Task: estimate the AM05 result for SnGeO$_4$ (P2$_1$/c, #14).
Answer: energy of mixing from SnO2 and GeO2 in the Pa-3 structure -2.327 meV/atom

Task: estimate the r2SCAN result for CdMgO$_2$ (Pmmn, #59).
Answer: density 6.194 g/cm³, mean distance to the nearest neighbour 2.143 Å, lattice constant a 3.119 Å, lattice constant b 4.513 Å, lattice constant c 6.427 Å and shortest distance from Cd to another atom 2.262 Å

Task: estimate the r²SCAN+SOC result for W$_3$Ta$_2$C$_2$N$_3$ (P3m1, #156).
Answer: calculated band gap 0.0 eV

Q: What does LDA+SOC give for HgMgS$_2$ (P3m1, #156) (remark: without LO-TO splitting)?
A: The highest zone-center phonon frequency is 360 cm-1.

Task: estimate the LAK result for half-Heusler IrHfSb (F$\bar{4}$3m, #216).
Answer: calculated smallest direct gap 1.318 eV

Q: What does r2SCAN give for HgPb2I3Cl (Cm)?
A: The mean electronic relative permittivity is 4.151 and the long-wavelength refractive index (mean over directions) is 2.038.

Q: What does HSE06+D3 give for LaFClI (R3m) (+1.5% biaxial strain in the (0001) plane)?
A: The lowest optical phonon at the zone centre (negative if imaginary) is 76.52 cm⁻¹.

Task: estimate the HSE12s result for Cu$_4$Pd (I4/m, #87) (ε_[001] = +2.25%, uniaxial).
Answer: calculated band gap 0.0 eV

Q: What does BEEF-vdW give for MoSe2 (Pa-3)?
A: The net magnetic moment is 0.7 μB/atom.

Q: What does PET-OMat-S (machine-learned potential) give for tetrapalladium sulfide (P$\bar{4}$2$_1$c, #114) (ε_[100] = +3.6%, uniaxial) (remark: without LO-TO splitting)?
A: The highest zone-center phonon frequency is 299 cm-1.

Task: estimate the PBEsol result for CsLi2TaS4 (I-42m).
Answer: formation energy -1.2 eV/atom

Q: What does LDA give for CaHfSb2 (Cm)?
A: The density of states within about 0.4 eV of the Fermi level is 0.323 states/eV per atom.

Task: estimate the LDA result for AgAuTi$_4$ (Cmmm, #65).
Answer: lowest optical phonon at the zone centre (negative if imaginary) 72.05 cm⁻¹

Task: estimate the PBEsol result for BaO8Se2Sr (R-3, #148).
Answer: elastic constant C13 33.40 GPa, elastic constant C33 49.77 GPa, elastic constant C44 30.73 GPa, Poisson's ratio (Hill average) 0.315, longitudinal speed of sound in a polycrystal 3.889 km/s and transverse speed of sound in a polycrystal 2.022 km/s

Task: estimate the vdW-DF-cx result for Li2ZnBr3Cl (Cm).
Answer: volume 26 Å³/atom

Q: What does M06-HF give for AgBS$_2$ (I$\bar{4}$2d, #122) ((001) plane strained biaxially by -2%)?
A: The calculated band gap is 7.9 eV.

Task: estimate the PBEsol+D3(BJ) result for In2AlBN4 (I-4) (+2% uniaxial strain along [110]).
Answer: volume 11 Å³/atom

Task: estimate the r2SCAN result for Mn2CSb (P63/mmc).
Answer: lowest optical phonon at the zone centre (negative if imaginary) 31.59 cm⁻¹

Q: What does PBEsol give for BiAg$_2$KCl$_6$ (R$\bar{3}$, #148)?
A: The static dielectric constant is 10.

Q: What does PBE0 give for HgRb$_4$P$_2$ (R$\bar{3}$m, #166)?
A: The calculated smallest direct gap is 2.161 eV.

Task: estimate the PBEsol result for PtNi$_2$Ba$_2$ (P$\bar{3}$m1, #164).
Answer: bulk modulus 34 GPa

Q: What does PBEsol give for In$_2$Au$_4$AsBi (Fmmm, #69) (in the In$_2$Au$_4$SbBi lattice) (remark: doubtful)?
A: The density of states within about 0.2 eV of the Fermi level is 0.484 states/eV per atom.

Q: What does SevenNet-0+D3(BJ) (machine-learned potential) give for Zr$_3$HfCl$_8$ (R3m, #160)?
A: The formation energy is -1.8 eV/atom.

Task: estimate the HSE06 result for Pt8NiPd (P4/m) (remark: doubtful).
Answer: volume 15 Å³/atom